electron-impact ion-pair formation from gas-phase NbF₅(NH₃) giving NbF₄(NH₃)⁺ and F⁻ was studied in B2GP-PLYP-D3(BJ)//ωB97X-D3(BJ) (remark: not checked against measurements), where its reaction threshold energy from thermochemistry at 0 K equals 9.23 eV.
Within rev-vdW-DF2 on r2SCAN+rVV10 geometries, the reaction Si-O + HF → Si-F + H-O of one molecule with one Si-O bond in a-SiOCN containing 11 at.% H (Si₄₀O₄₀N₁₈C₁₀H₁₄ cell) (at one 1.65 Å bond picked for a low transition state, with the attacked Si bonded to 1 O, 2 N and 1 C, and the leaving O to 2 Si at an angle of 121° to the bond) (remark: barely checked against measurements; the glass is a bond-switching model; probably about 0.2 eV too low, to judge by coupled cluster on molecules; the highest of 2 saddles) is found to have a TS energy (relative to the isolated molecule and bare glass) of 0.13 eV and an activation energy relative to the molecule's lowest-energy state next to the bond of 0.71 eV.
Within r2SCAN+rVV10, the reaction [C2H3O2]* + HfCp2Me2 → Me* + [C2H3O2]Hf(C5H5)2Me* (HfCp2Me2 = bis(cyclopentadienyl)dimethylhafnium) at a full inhibitor layer of acetic acid (bound by AcOH → C2H3O2* + ½ H2; 7.4 per nm²), less one molecule per cell, on bare W(110) (1.48 nm² cell) (remark: not checked against measurements; from a constrained structure, not a true saddle) is found to have a transition-state energy relative to the separated reactants of 3.33 eV and a surface reaction barrier starting from the adsorbed state of 3.82 eV.
a vacancy of S beside a vacancy of S in the same plane in free-standing monolayer SnS (puckered) was studied in HSE06 (remark: the same atoms are lower as another defect; not checked against measurements), where its complex binding energy (neutral pair from neutral constituents, positive means attraction) equals 0.33 eV.
electron-impact ion-pair formation from gas-phase OsO₂Cl giving OsOCl⁺ and O⁻ was studied in PBE0-D3(BJ)//ωB97X-D3(BJ) (remark: not checked against measurements; a ground state's spin is unsure), where its reaction threshold energy from thermochemistry at 0 K equals 13.81 eV.
Interstitial Pt in α-SnO [P4/nmm] was studied in DD-RSH-CAM (remark: a lower state may be missing; a further charge may be stable; this method missed its lab check), where its stable dopant charge state q (the only one) equals 0.00 e.
Within r2SCAN+rVV10//rev-vdW-DF2, the reaction Ni(acac)* → Ni* + acac* on Ni(111) (acac: acetylacetonate) (remark: the same calculation in rev-vdW-DF2 missed its lab check) is found to have an energy barrier for the surface reaction from the adsorbed initial state of 0.67 eV.
Within rev-vdW-DF2, the band of the Ge-H stretch of GeH2 bonded to two Si (the lower in wavenumber of 2 such; one mode per cell) at the reacting site before the step H* + H* → H2(g) (with one atom from each of two neighbouring top atoms that aren't dimerised (SiH-H and GeH-H); each site atom also has an outer H) on (2×1) phase of H-covered Si(001) (A_cell = 2.4 nm²) is found to have an average bond length for the stretching mode of 1.552 Å.
An O atom (bonded to 1 In and 3 Zn at 1.90 to 2.17 Å) in a-InGaZnO₄ model prepared by cooling at 3 K/ps (pristine structure from quench run 4) was studied in LAK on r2SCAN geometries (remark: such values missed their lab check; a learned potential made the glass), where its nuclear quadrupole coupling constant C_Q of ¹⁷O equals -1.01 MHz.
an O vacancy with added H near the interface of amorphous HfO2 on amorphous InGa3Zn2O8 (0.1 Å into the amorphous HfO2 from interface 2) was studied in HSE06 (remark: one site in one model; one charge is only metastable; the glass itself may hold the carrier; the passivant doesn't stay bonded at the defect; a nearby site is lower; a lower state of another sort isn't counted; this method missed its lab check), where its defect level (+3/+1) above EV of a-InGa₃Zn₂O₈ equals 3.14 eV.
an antiparallel bilayer of CdI2-type CaCl2 on InSe in AbbA AcB stacking (stacking listed bottom to top, anions in uppercase, layers strained to a common in-plane lattice constant) was studied in LDA (remark: not checked against measurements), where its total energy relative to the AbbA BaC-stacked bilayer equals 62.11 meV per unit cell, its perpendicular distance between facing atomic planes of neighbouring layers equals 3.659 Å and its electrostatic potential difference (vacuum above minus vacuum below) equals 72.9 mV.
One HF molecule in amorphous Si₄O₅N₂ network (lowest-energy interstitial site of one cell, centre 2.47 Å from the nearest pristine host atom, shortest contact with the host H···O 1.61 Å) was studied in r2SCAN on r2SCAN+rVV10 geometries (remark: not checked against measurements; a learned potential made the glass; for the intact gas, which may also react with the glass), where its binding energy of the dissolved species in the host (free gas as zero, negative if bound) equals -0.37 eV.
Within rev-vdW-DF2//r2SCAN+rVV10, the reaction Ga (adatom) + Ge (top layer) → Ga (top layer) + Ge (adatom) (incorporation of an adatom) on 2×1 reconstruction of the clean Ge(001) surface (lateral cell area of 2.56 nm²) (remark: not checked against measurements) is found to have an incorporation energy (negative if favourable) of 0.07 eV.
A surface Al atom (bonded to 6 Ru and 2 Al, and to N and Si of the adsorbate; 0.2 Å above the adsorbate-free surface's top heavy atom) beside reacted SiH3(NMe2) (split into C2H7NSi (on Al and Ru) and 2 × H (on Ru)) on clean RuAl(110) (areal coverage of 1.00 per square nanometer) was studied in r2SCAN+rVV10 (remark: other products may be lower), where its minimum bond distance r_min(Al–Ru) equals 2.58 Å, its longest Al–Ru bond length equals 2.70 Å, its smallest bond length d(Al–Al) equals 2.99 Å, its longest Al–Al bond length equals 3.00 Å, its Al–N bond length to the adsorbate equals 2.12 Å and its Al–Si bond length to the adsorbate equals 2.60 Å.
Within PBEsol on rescaled r2SCAN geometries, boron trapped by the copper vacancy in tetragonal CuAl₂ [I4/mcm, No. 140] (B with 2 Cu and 8 Al neighbors, incl. Cu vacancy formation, μ_B from B₂H₆ with H₂ as product, μ_Cu from pure Cu) (remark: not checked against measurements) is found to have a heat of solution without zero-point correction of 1.64 eV and an energy of dissolution (r2SCAN ZPVE included) of 1.26 eV.
Within harmonic transition-state theory on r2SCAN+rVV10//rev-vdW-DF2, the reaction AlH(acac)* → Al(acac)* + H* on Ru(0001) (acac: acetylacetonate) (remark: the same calculation in rev-vdW-DF2 missed its lab check on barriers) is found to have a log10 of the forward rate constant in s⁻¹ at 200 °C of 12.9, a log10 of the forward rate constant in s⁻¹ at 300 °C of 13.1, a log10 of the forward rate constant in s⁻¹ at 400 °C of 13.1 and a log10 of the reverse rate constant in s⁻¹ at 300 °C, per site at unit coverages of 12.6.
Within HSE06 on r2SCAN geometries, an O atom (bonded to 2 Ga and 1 Zn; 3.11 Å from the defect) at an O vacancy holding one H (charge -1; as H on metal; the missing O was bonded to 1 Ga and 3 Zn; nearest metals Ga at 1.6 Å, Zn at 1.6 Å, Ga at 2.0 Å, Ga at 3.2 Å and Ga at 3.3 Å) in non-crystalline In–Ga–Zn oxide with [In]:[Ga]:[Zn] = 1:3:2 (remark: such values missed their lab check; a learned potential made the glass; it may ionize in a larger cell; metals trap two of the electrons, and in HSE06 such forms are almost never as stable as charge +1) is found to have a nuclear quadrupole coupling constant C_Q of ¹⁷O of -3.65 MHz.
An O atom (bonded to 2 In and 1 Zn; 2.79 Å from the defect) at an O vacancy (charge +2; the missing O was bonded to 3 In; nearest metals In at 2.1 Å, In at 2.2 Å, In at 2.3 Å, In at 3.2 Å and In at 3.3 Å) in amorphous In-Ga-Zn oxide (In:Ga:Zn = 3:1:1) was studied in r2SCAN (remark: not checked against measurements; a learned potential made the glass; without the cell's charged background, about 0.2 eV higher per unit of positive charge; with the core hole its sign may differ), where its initial-state contribution to the O 1s binding energy shift from the average over O atoms in the defect-free film equals 0.14 eV and its initial-state O 1s core-level binding energy shift relative to the same atom in the defect-free structure equals 0.56 eV.
Within PBE0-D3(BJ)//ωB97X-D3(BJ), the Br⁻ + Sb channel in DEA to gaseous SbBr (remark: not checked against measurements) is found to have a reaction threshold energy from thermochemistry at 0 K of -0.55 eV.
Within RPBE//rev-vdW-DF2, OH* → H* + O* on Si-terminated Mo₃Si(110) (remark: not checked against measurements) is found to have a ΔE_rxn (species adsorbed separately) of 0.34 eV.
Within r2SCAN with HSE06 band edges, selenium substituting for nitrogen in alpha-Si₃N₄ (substitutional on Wyckoff letter c (multiplicity 6), silicon coordination number 3, mean neighbour distance 1.73 Å) (remark: such peaks were too low in GaN; this method missed its lab check on levels) is found to have a photoluminescence peak energy for radiative recombination of a valence-band hole with the defect in charge state -1 of 2.58 eV.
Within ωB97M-V/C-PCM//B3LYP-D4, the cleavage of the Si–C bond in Si(OH)₃-CH₂SiH₃ (model cluster for SiC or SiCO) by aqueous OH⁻ (3 extra explicit H2O, [etchant] = 1 M, associative pathway) (remark: this method missed its lab check) is found to have a ΔG(separated reactants → reactant complex) at 25 °C of -8.7 kJ/mol, a Gibbs energy of activation Δ‡G for TS1 measured from the isolated reactants (formation of the Si-O bond, 25 °C) of 41.3 kJ/mol, a free energy ΔG of the reaction intermediate referenced to infinitely separated reactants (adduct, 25 °C) of 26.0 kJ/mol, a ΔG of TS2 vs. separated reactants (Si–C cleavage + H transfer, 25 °C) of 80.0 kJ/mol and a Gibbs energy ΔG of the post-reactive complex relative to the reactants at infinite separation (25 °C) of -90.6 kJ/mol.
Within PBEsol + dilute-defect thermodynamics, hexagonal TaSi₂ [P6₂22, No. 180] (Ta-rich by 0.2 at.%) (remark: the same calculation in r2SCAN missed its lab check on diffusion in compounds) is found to have an effective activation energy of Si vacancy diffusion along the c axis at 300 °C (formation + migration) of 1.99 eV, a total effective activation energy Qc for diffusion parallel to the c axis by the Ta antisite/vacancy defect pair at 300 °C, sum of formation and migration terms of 1.65 eV and an effective diffusion activation energy, interstitial Si, c direction, 300 °C, including formation and migration contributions of 5.67 eV.
Within CCSD(T)//PBE0-D3(BJ), the gas-phase reaction Zr(NEtMe)(OMe)3 → Zr(NHMe)(OMe)3 + C2H4 (remark: not checked against measurements) is found to have an enthalpy of reaction at 298 K of 83.8 kJ/mol.
an isolated system of one neutral hydrogen atom and one neutral iridium atom (spin-polarized (unrestricted), lowest state found) was studied in scalar-relativistic r2SCAN, where its expectation value of the total spin-squared operator S² at r = 1.3 Å equals 2.00.
Within r2SCAN+rVV10, ZnEt2 adsorbed on 4H-SiC(0001), with one OH on each top Si atom (coverage 0.56 per nm², intact) (remark: an idealized termination) is found to have a min. nonbonded d(Zn···O), Zn in adsorbate, O in surface of 3.30 Å.
Within HSE06-D3(BJ) on r2SCAN+rVV10 geometries, one Ne atom on free-standing monolayer 1H-MoS2 with O in place of one S of the upper face (remark: r2SCAN+rVV10 missed its lab check on the few such cases measured) is found to have an adsorption energy (in its physisorption well on the upper side, negative if bound) of -0.053 eV.
Within rev-vdW-DF2, solid Al2(C4H11N2)2(Me)4 (C4H11N2 has SMILES CC(C)(C)N[NH-]) (molecular crystal, space group Pca21, 4 formula units per primitive cell, hypothetical packing copied from the Ga analogue, an ordered model of a disordered crystal) is found to have a density ρ of 1.081 g/cm^3, a minimum lattice parameter, min(a, b, c) of 6.337 Å, an intermediate lattice parameter of 11.636 Å and a longest cell axis length of 24.036 Å.
Within HSE06, an O atom (bonded to 2 Si at 1.62 to 1.67 Å with an angle of 129°; 1.9 Å from the defect's centre; 5.2 Å into the amorphous Si4O5N2 from the interface) at a Si dangling bond (backed by two N and one O) with added F (charge 0; 4.1 Å into the amorphous Si4O5N2 from the interface) in a stack of Si₄O₅N₂ on (001) silicon (remark: one small model of the interface) is found to have a net charge on O from ground-state IAO population analysis of -0.90 e.
The etch step (*O)3Si(CH3) + H2O(g) → (*O)2Si(CH3)(OH) + *OH (H2O breaking the Si-O back bond) on a-SiO₂ with Si-CH₃ species at an areal density of 4.1 nm⁻² (reaction site: Si, initial bonds to O: 1.62, 1.64 and 1.67 Å, to C: 1.85 Å, bond broken: 1.62 Å, cell area: 1.45 nm²) was studied in rev-vdW-DF2//r2SCAN+rVV10 (remark: r2SCAN+rVV10 missed its lab check on barriers; may include the release of crowding strain; one patch of a glass that a learned potential made; one site of one small amorphous model), where its E_act (adsorbed reactants → TS) equals 1.37 eV, its transition-state energy relative to the separated reactants equals 1.03 eV and its reverse barrier equals 0.76 eV.
the gas-phase dissociation PH(NHMe)2 → P(NHMe)2 + H was studied in r2SCAN-D4//ωB97X-D3(BJ) (remark: not checked against measurements), where its BDE(0 K) equals 3.13 eV.
Within ωB97M-V//ωB97X-D3(BJ), gaseous InH2(NEtMe) (name: (ethylmethylamido)dihydridoindium) (remark: not checked against measurements) is found to have a vertical ionization energy of 7.79 eV, an adiabatic ionization energy (AIE) of 7.28 eV, an adiabatic electron affinity (AEA) of 0.45 eV and a vertical photodetachment energy of the anion of 1.22 eV.